Computed values

Q: What does transition-state theory on rev-vdW-DF2//r²SCAN+rVV10 give for the reaction O-[C3H9Si]* + Hf(NO3)4 → O-Hf(NO3)3* + [C3H9Si]NO3 at a full inhibitor layer of (dimethylamino)trimethylsilane (bound by SiMe3(NMe2) + H* → SiC3H9* + C2H7N; 2.8 per nm²) on amorphous SiO2 with 4.1 OH per nm² (1.45 nm² cell, gas at 10 Pa) (remark: not checked against measurements; one patch of a glass that a learned potential made; the slab has a lower form; with estimated vibrations)?
A: The activation energy of the reaction from the adsorbed state, from the local Arrhenius slope at 250 °C is 2.11 eV, the log10 k_fwd (k_fwd in s⁻¹, adsorbed reactant) at 250 °C is -8.8, the log10 of the rate constant of the reverse reaction in s⁻¹ at 250 °C is 5.5 and the decadic logarithm of the reaction probability per incident molecule at 250 °C is -22.0.

Task: estimate the transition-state theory on optB88-vdW//r²SCAN+rVV10 result for the reaction Ru(EtCp)2 → C14H17Ru* + H* (by C-H scission; Ru(EtCp)2 = bis(ethylcyclopentadienyl)ruthenium) at a full inhibitor layer of acetylacetone (enol) (bound by Hacac → C5H7O2* + ½ H2; 2.5 per nm²) on bare Ru(0001) surface (1.57 nm² cell, gas at 10 Pa) (remark: not checked against measurements; from a constrained structure, not a true saddle; the inhibitors move aside, over an unknown barrier; with estimated vibrations).
Answer: activation energy of the reaction from the adsorbed state, from the local Arrhenius slope at 250 °C 0.84 eV, log10 k_fwd (k_fwd in s⁻¹, adsorbed reactant) at 250 °C 4.8, log10 of the rate constant of the reverse reaction in s⁻¹ at 250 °C 8.2 and decadic logarithm of the reaction probability per incident molecule at 250 °C -3.3

Q: What does transition-state theory on optB88-vdW//r²SCAN+rVV10 give for the reaction [C5H7O2]* + Hf(MeCp)2Me2 → Me* + [C5H7O2]Hf(MeCp)2Me (Hf(MeCp)2Me2 = dimethylbis(methylcyclopentadienyl)hafnium) at a full inhibitor layer of acetylacetone (enol) (bound by Hacac + NH2* → C5H7O2* + NH3; 3.4 per nm²) on amorphous Si3N4 film surface with NH2 and NH site densities of 4.3 and 4.3 nm⁻², respectively (1.16 nm² cell, gas at 10 Pa) (remark: not checked against measurements; from a constrained structure, not a true saddle; its edge-sharing tetrahedra may be unusually reactive; one patch of a glass that a learned potential made; the slab has a lower form; with estimated vibrations)?
A: The activation energy of the reaction from the adsorbed state, from the local Arrhenius slope at 250 °C is 4.34 eV, the log10 k_fwd (k_fwd in s⁻¹, adsorbed reactant) at 250 °C is -30.6 and the decadic logarithm of the reaction probability per incident molecule at 250 °C is -40.5.